{"compound": "CuAl3Ga2O8", "space_group": "Imm2, no. 44", "method": "HSE06", "remark": "doubtful", "hole mass (harmonic mean over directions) [m_e]": 6.146}
{"compound": "VCoSi", "space_group": "F-43m, no. 216", "method": "HSE06", "remark": "doubtful", "hole mass (harmonic mean over directions) [m_e]": 0.780}